Calculated properties

When orthorhombic ordered Rb2K4Sb0.5As0.5Bi (Imm2) is calculated with MACE-MPA-0+D3(BJ) (machine-learned potential), the volume is 42.9 Å³/atom.

We ran PBEsol+DMFT on the (001) surface of Ni4AgS8 (F-43m) (9.6 Å film) and found that its largest lasting moment of a d shell in the paramagnet is 0.197 μB, its largest instantaneous moment of a d shell is 1.122 μB and its mass enhancement of the quasiparticles is 1.184.

When a film with its surfaces parallel to the (0001) planes of Sc4Pd2Ag (ca. 15 Å thick, in the ordered crystal's own setting, outermost Sc sites occupied by Zr) is calculated with PBEsol, the density of states within about 0.2 eV of the Fermi level is 1.110 states/eV per atom.

We ran optB88-vdW on monoclinic ordered Hf0.8Zr0.2S0.8Se1.2 (Cm) (remark: doubtful) and found that its mean electron mass is 0.59 m_e.

We ran r²SCAN+rVV10 on a (11-20)-oriented trigonal La3Bi2Te surface (P-3m1) (film 4.6 angstroms in thickness) and found that its surface energy is 0.93 J/m2.

When a (11-20)-oriented trigonal ordered K0.5Na0.5CuTe surface (P-3m1) (film 8.8 angstroms in thickness) is calculated with PBEsol, the ionization energy is 4.25 eV.

When a nanosheet of orthorhombic ZrNiBi (Cmcm) (2-layer) is calculated with rVV10, the computed band gap is 0.00 eV.

We ran r2SCAN on orthorhombic NiCuAl (Cmcm) and found that its volume is 11.7 Å³/atom.